| Crystal | Space group | Case | Functional | Remark | Result |
|---|---|---|---|---|---|
| molybdenum monophosphide | P-6m2 | Bi-on-P substitution | optB86b-vdW on r2SCAN geometries | not checked against measurements | solution energy of Bi relative to bulk Bi and bulk P 4.52 eV |
| single H substituting for one O in amorphous Sn–Zn oxide of composition Sn:Zn = 1:1 | - | two H–Sn bonds (1.88 Å, 1.90 Å), first O neighbour of H at 2.28 Å, defect in the +1 charge state | r2SCAN | a learned potential made the glass; this method's wavenumbers just missed their lab check | highest-frequency H vibrational mode (harmonic) 1526 cm⁻¹; Bader charge of the hydrogen atom -0.42 e |
| 5-atom nickel cluster supported on the bare (10-10) surface of wurtzite ZnO | - | best structure from the search, no reaction with the substrate | rev-vdW-DF2 | the same calculation in r2SCAN+rVV10 missed its lab check; rests on an intact structure that is metastable against reacting with the surface | energy to split into supported clusters of 3 and 2 atoms 1.23 eV |
| N2 molecule at an interstitial site in amorphous InGaZnO with an In:Ga:Zn ratio of 4:2:3 | - | mean across sites adjacent to voids | HSE06 (relaxed in HSE06) | a learned potential made the glass; not checked against measurements; a lower hop is often missed; one hop doesn't show how mobile it is | E_mig of the lowest-barrier single jump of N2 at q = 0 1.92 eV |
| moly disilicide | I4/mmm | H_i migration, ∥ [001], direction of lowest diffusivity, no quantum tunneling | r2SCAN+rVV10 + harmonic transition-state theory on rescaled r2SCAN geometries and vibrations | not checked against measurements | log₁₀ D (D in m²/s) at 100 °C -15.8; log₁₀ D (D in m²/s) at 400 °C -11.1; log₁₀ D (D in m²/s) at 800 °C -9.0; apparent activation energy of the diffusion coefficient at 400 °C 0.78 eV; log10 D_0 (D_0 in m²/s, T = 400 °C) -5.3 |
| reaction Ru(Me-amd)2(CO)2* → Ru(Me-amd)(CO)2* + Me-amd* on Ru(0001) precovered with 5.7 NH per nm² | - | 1.59 nm² cell, Me-amd: N,N'-dimethylacetamidinate | optB88-vdW//rev-vdW-DF2 | the same calculation in rev-vdW-DF2 missed its lab check on clean surfaces' barriers | activation energy from the adsorbed reactant 0.65 eV; energy of the activated complex relative to the reactant in the gas phase -2.63 eV |
| PtSe2 under SnSSe (S-Sn-Se from the bottom), AbC CaB-stacked bilayer | - | site order bottom to top, uppercase = anion, coherently strained layers | rev-vdW-DF2 | not checked against measurements | electrostatic potential offset between vacuum plateaus (top minus bottom) 366.5 mV |
| h-boron nitride | - | pair made of a missing N atom and an Al-on-B substitution, at the measured lattice, charge 0, spin 1/2, about C2 symmetry, nucleus: B with 2 N at 1.43 Å, with the most spin, mean of 2 alike | PBEsol on HSE06 geometries | - | a_iso(¹¹B) 217 MHz; b(¹¹B) (A∥ = a + 2b) 18.5 MHz; nuclear quadrupole coupling constant of ¹¹B 3.42 MHz; spin-up minus spin-down electron count in the atom's Voronoi cell 0.313 electrons |
| amorphous GaZnO_x (Ga/Zn = 1/2) | - | Zn atom (neighbours O at 1.89, 1.89, 2.13 and 2.14 Å; nearest metal Zn at 2.73 Å; 3.43 Å from the defect) at an O vacancy (charge +2; the missing O was bonded to 3 Zn; nearest metals Zn at 1.8 Å, Zn at 1.9 Å, Ga at 3.0 Å, Ga at 3.1 Å and Ga at 3.2 Å) | HSE06 ΔSCF on r2SCAN geometries | not checked against measurements; a learned potential made the glass; includes a lasting rearrangement of the glass; without the cell's charged background, about 0.2 eV higher per unit of positive charge | ΔE_B(Zn 2p) with respect to the pristine-film Zn average 0.31 eV |
| wurtzite aluminium nitride | - | Na-on-Al substitution, charge +1, spin 3/2, about C3v symmetry, nucleus: Na with 4 N at 2.19 to 2.22 Å, part of the defect, 2.19 Å from the atom with the most spin | PBEsol on HSE06 geometries | the isotropic part lacks core polarization | isotropic ²³Na HFCC -13.0 MHz; ²³Na axial hyperfine parameter b (with A∥ = a + 2b) -1.93 MHz |
| hafnium(IV) oxide | Pca21 | pair made of an Y-on-Hf substitution and a F-on-O substitution, charge +1, spin 1/2, on the O site with 3 Hf at a mean 2.10 Å, about C1 symmetry, nucleus: O with 3 Hf at 2.09 to 2.17 Å, 2.7 Å from the atom with the most spin | HSE06 | the electron may be partly the host's own | smallest-magnitude principal value of the ¹⁷O hyperfine tensor 0.23 MHz; intermediate-magnitude principal value of the ¹⁷O hyperfine tensor 0.49 MHz; ¹⁷O HFC principal value A_ii (greatest in magnitude) -22.3 MHz; core correction A_1c to the ¹⁷O Fermi-contact hyperfine coupling 6.28 MHz |
| InAl3P4 | P-43m | Au-on-Al substitution, ordered alloy | r2SCAN | the spin is unsure | unpaired-electron count n_unp at a net charge of +2 0.0; unpaired-electron count n_unp at a net charge of +1 1; unpaired-electron count n_unp at a net charge of -1 1; unpaired-electron count n_unp at a net charge of -2 0.0; local magnetic moment on the Au atom in charge state +1, within its PAW sphere 0.13 μ_B; local magnetic moment on the Au atom in charge state -1, within its PAW sphere 0.19 μ_B |
| TiN(111), with a full layer of NH in the places of the next N | - | Ru atom (bonded to 4 O) of intact adsorbed RuO4, coverage 1.08 per nm² | RPBE ΔSCF on r2SCAN+rVV10 geometries | not checked against measurements; an idealized termination; a bond of the surface opens; less sure for a transition metal in a compound | XPS chemical shift of Ru 3d5/2 vs. Ru bonded to 4 O in RuO4(g) (adsorbate-free surface work function added) -9.92 eV |
| amorphous InGaO_x (In/Ga = 1/2) | - | O atom (bonded to 1 In and 3 Ga; to 1 In and 2 Ga without the defect; 2.75 Å from the defect) at an O vacancy holding one H (charge -1; as H on metal; the missing O was bonded to 3 In and 1 Ga; nearest metals Ga at 1.8 Å, In at 2.2 Å, In at 2.4 Å, In at 2.7 Å and Ga at 2.8 Å) | r2SCAN | not checked against measurements; a learned potential made the glass; metals trap two of the electrons, and in HSE06 such forms are almost never as stable as charge +1; includes a lasting rearrangement of the glass; without the cell's charged background, about 0.2 eV higher per unit of positive charge; with the core hole its sign may differ | initial-state O 1s core-level binding energy shift relative to the O average in the defect-free film 0.02 eV; defect-induced initial-state shift in the O 1s binding energy of the same atom 0.19 eV |
| amorphous Ga-Zn oxide (Ga:Zn = 2:1) | - | O atom (bonded to 2 Ga and 2 Zn at 1.88 to 2.26 Å), defect-free, quenched sample 6 | r2SCAN with semicore states | such values missed their lab check; a learned potential made the glass | ¹⁷O quadrupole coupling constant (C_Q) 2.44 MHz |
| layer of Si adatoms on the (100) surface of Ir | - | supercell area of 1.19 nm² | rev-vdW-DF2 | - | E_f per adsorbate at 0.8 nm⁻² (average, referenced to SiH4(g) and H2(g)) -2.47 eV; E_f per adsorbate at 2.5 nm⁻² (average, referenced to SiH4(g) and H2(g)) -2.50 eV; E_f per adsorbate at 5.0 nm⁻² (average, referenced to SiH4(g) and H2(g)) -2.39 eV; E_f per adsorbate at 6.7 nm⁻² (average, referenced to SiH4(g) and H2(g)) -2.33 eV; E_f per adsorbate at 10.1 nm⁻² (average, referenced to SiH4(g) and H2(g)) -1.66 eV; E_f per adsorbate at 16.8 nm⁻² (average, referenced to SiH4(g) and H2(g)) -1.08 eV |
| bixbyite In2O3 | Ia-3 | N on O's site next to Sn on In's site, charge +1, spin 1/2, on the In site with 6 O at a mean 2.18 Å, about C1 symmetry, nucleus: O with 1 Sn at 2.11 Å and 3 In at 2.21 to 2.29 Å, 2.82 Å from the atom with the most spin | HSE06 | - | isotropic hyperfine interaction with the oxygen-17 nucleus -8.99 MHz; ¹⁷O dipolar hyperfine coupling T (A∥ = a_iso + 2T) -7.52 MHz; C_Q(¹⁷O) 2.72 MHz; quadrupole asymmetry parameter 0.36; spin-up minus spin-down electron count in the atom's Voronoi cell 0.040 electrons; site-projected net spin of s character (PAW sphere) 0.001 electrons |
| molybdenum mononitride | Pnma | Br at an interstitial site, energetically most favorable site, Br supplied by HBr precursor, H2 given off | PBEsol on rescaled r2SCAN geometries | not checked against measurements; the defect's cell may have distorted, which slightly raises its energy; the small cell strains the interstitial, raising its energy | heat of solution without zero-point correction 8.47 eV; zero-point-corrected dissolution energy (zero-point term from r²SCAN) 8.49 eV |
| TaN | P-62m | interstitial Cr | r2SCAN | - | net Bader charge of chromium 0.55 e; atomic magnetic moment of chromium 0 μ_B; relaxation volume 12.2 Å^3; nearest Cr–N separation 2.17 angstrom; nearest Cr–Ta separation 2.23 angstrom |
| monoclinic zirconium(IV) oxide | P21/c | pair made of a Sr-on-Zr substitution and a C-on-O substitution, charge +1, spin 1/2, on the O site with 3 Zr at a mean 2.09 Å, about C1 symmetry, nucleus: Zr with 7 O at 2.02 to 2.42 Å and 1 C at 2.77 Å, 2.77 Å from the atom with the most spin | DD-PBE0 on HSE06 geometries | this charge is never the stable one; the isotropic part lacks core polarization | axial hyperfine parameter b of ⁹¹Zr (defined by A∥ = a + 2b) -1.61 MHz |
| O vacancy near the interface of SiO2 on Si3N4 (model 2) | - | at a depth of 0.6 Å in amorphous SiO2 from interface 1, 2-fold coordinated by Si | HSE06 | one site in one model; one charge is only metastable; this method missed its lab check; includes rebonding | E − E_V of amorphous Si3N4 for the vertical -2 → -1 transition 3.40 eV; reorganisation energy released in charge state -1 after vertical charge transition from -2 1.25 eV; mass-weighted distortion ΔQ (-1/-2) 3.8 amu^½ Å |
| nickel monosilicide | Pnma | Cr-on-Ni substitution | optB86b-vdW on r2SCAN geometries | not checked against measurements | solution energy of Cr relative to bulk Cr and bulk Ni 1.18 eV |
| SiH2I2* → SiHI2* + H*, Co/Si-terminated CoSi(100), 2.6 acac nm⁻² precoverage | - | 1.56 nm² cell, acac: acetylacetonate | rev-vdW-DF2 | this method missed its lab check on clean surfaces' barriers; the clean surface's cell may differ in width; the clean surface's value is doubtful | transition-state energy relative to that on the clean surface, both referenced to the gas phase 0.98 eV |
| amorphous GaZnO_x (Ga/Zn = 1/5) | - | Ga atom (with a share of the trapped electrons; neighbours O at 1.85, 1.89 and 1.92 Å; nearest metal Zn at 2.47 Å; 4.17 Å from the defect) at interstitial H (charge -1; as a hydroxyl; nearest metals Zn at 2.4 Å, Ga at 2.4 Å, Zn at 2.5 Å, Zn at 2.7 Å and Zn at 2.7 Å) | r2SCAN | not checked against measurements; a learned potential made the glass; metals trap two of the electrons, and in HSE06 such forms are almost never as stable as charge +1; includes a lasting rearrangement of the glass; without the cell's charged background, about 0.2 eV higher per unit of positive charge; with the core hole its sign may differ | initial-state Ga 1s core-level binding energy shift relative to the Ga average in the defect-free film -0.31 eV; defect-induced initial-state shift in the Ga 1s binding energy of the same atom 0.19 eV |